First-principles data

At the HSE06 on r²SCAN+rVV10 geometries level, the 180° domain wall on (100) in polar orthorhombic (Pca21) HfO2 (with the tetragonal pattern kept and the polar layers shifted by half a cell) (remark: not checked against measurements; the top may be too high, as the path runs back on itself; no true barrier, as the top lies below an end in this method) shows a barrier for the whole wall to move one step, with oxygen staying in its cation tetrahedron of -4.0 mJ/m². According to r2SCAN meta-GGA, the 180° (100) domain wall of tetragonal KNbO3 (at -2% biaxial strain across the polar axis) (remark: not checked against measurements; the path didn't fully converge) has a DW migration barrier (whole wall, one step) of 258.7 mJ/m². According to LDA on r²SCAN+rVV10 geometries, the 180° (110) domain wall of tetragonal BaTiO3 (at -2.5% biaxial strain across the polar axis) (remark: not checked against measurements; may not be converged with the cell's length) has a DW migration barrier (whole wall, one step) of 100.1 mJ/m². According to LDA on r²SCAN+rVV10 geometries, the 180° (100) domain wall of tetragonal PbTiO3 (at -1% biaxial strain across the polar axis) (remark: not checked against measurements; may not be converged with the cell's length) has a DW migration barrier (whole wall, one step) of 280.9 mJ/m².